DFT results

- Cd3STe2 (11-20) surface in P3m1, no. 156, 8.9 Å film: HISS IP 6.24 eV
- CdBa2B2O6, (100) surface slab, about 8 Å thick, with Pb for the outermost Ba: PBEsol+SOC IP 5.58 eV
- ordered Rb0.8K0.2H (11-20) surface in R-3m, no. 166, 6.2 Å film: HISS IP 4.06 eV
- Cu2ZrS3, neutral S vacancy (next to 2 Cu and 2 Zr) in a sheet, 36-atom cell: LDA IP 5.51 eV
- HgTi2Br4 (010) surface in C2/m, no. 12, 3.4 Å film: PBEsol IP 3.80 eV
- MgSnSb2 in I-42d, (110) surface, 4.6 Å film: LDA IP 5.19 eV
- Ba2PI in R-3m, (11-20) surface, 11.7 Å film: vdW-DF3-opt2 IP 3.35 eV
- SrS3, (100) surface slab, about 13 Å thick: LDA IP 5.46 eV
- YClBr2 in C2/m, sheet, 3 layers: optPBE-vdW IP 7.60 eV
- Pt3MnO8, neutral O monovacancy (V_O) (next to 3 Pt) in a sheet, 36-atom cell: r²SCAN+rVV10 (remark: not the ground state) IP 7.46 eV
- CdHgS2 in Pmc21, (010) surface, 14.3 Å film: PBEsol IP 5.80 eV
- VAgRb2Se4 (100) surface in Fddd, no. 70, 7.4 Å film: HISS (remark: doubtful) IP 4.94 eV